HSE06 on r2SCAN geometries run on a-In-Ga-O (cation ratio In:Ga = 1:5), O atom (bonded to 4 Ga; 3.25 Å from the defect) at an O vacancy holding two H (charge +2; as one H on metal and a hydroxyl; the missing O was bonded to 1 In and 2 Ga; nearest metals Ga at 1.8 Å, Ga at 1.9 Å, In at 2.3 Å, Ga at 3.1 Å and Ga at 3.3 Å) (remark: such values missed their lab check; a learned potential made the glass) finished: quadrupole coupling C_Q of ¹⁷O = -3.17 MHz
LAK on r2SCAN geometries run on a-In-Zn-O (cation ratio In:Zn = 1:1), O atom (bonded to 2 In and 1 Zn; to 3 In and 1 Zn without the defect; 3.64 Å from the defect) at interstitial H (charge -1; as H on metal; nearest metals Zn at 1.6 Å, In at 2.0 Å, Zn at 2.4 Å, Zn at 2.7 Å and Zn at 3.1 Å) (remark: such values missed their lab check; a learned potential made the glass; usually not the lowest form at this charge; includes a lasting rearrangement of the glass) finished: quadrupole coupling C_Q of ¹⁷O = -2.51 MHz